- TiTaCu2 [P2/m]: AM05 density of states within about 0.2 eV of the Fermi energy 0.752 states/eV per atom, Fermi velocity averaged over the Fermi surface 3.991 10⁵ m/s
- Hf2ZrTa3Mn6 [Cmmm]: DFT (r2SCAN) magnetization M 0.14 μB per atom
- Ga4AlAs3Sb2 [R3m], -1.2% (10-10) biaxial strain: hybrid DFT (HSE06) theoretical smallest direct gap 0.406 eV, energy difference ΔE with respect to the unstrained lattice 3.256 meV per atom, average in-plane stress (tensile positive) -1.729 GPa
- Ag3SO4F [P-43m]: DFT (r2SCAN) conduction-band effective mass 0.43 m_e
- InAl2NAs2 [Imm2], -2.25% biaxial strain in the (100) plane: PET-OMat-S (machine-learned potential) (remark: without LO-TO splitting) ω_max(Γ) 732 1/cm
- InAlPSb [P3m1]: DFT (PBEsol) V/N 27.1 Å3/atom
- ZrZn2Sb [I-4m2]: OFR2 density of states within about 0.2 eV of the Fermi energy 0.376 states/eV per atom, Fermi velocity averaged over the Fermi surface 5.076 10⁵ m/s
- Ba2Sr3CaO6 [C2/m]: DFT (r2SCAN) V/N 18.0 Å3/atom
- YLu2TaO7 [Cmcm]: GAM formation enthalpy -2.95 eV/atom
- gallium arsenide [I4mm]: DFT (PBEsol) basal-plane resistivity scaling figure of merit (ρ_0λ) 8.391 10⁻¹⁶ Ω m², ρ_0λ along c 23.11 10⁻¹⁶ Ω m²
- CaCuAl4Ge2 [R-3m], same cell size and shape as CaAuAl4Ge2: optB88-vdW density of states within about 0.2 eV of the Fermi energy 0.221 states/eV per atom
- NbCo2Zn [Fm-3m], +1.2% (001) biaxial strain: PET-OMat-S (machine-learned potential) lowest optical phonon frequency at Γ (imaginary shown as negative) 191.8 1/cm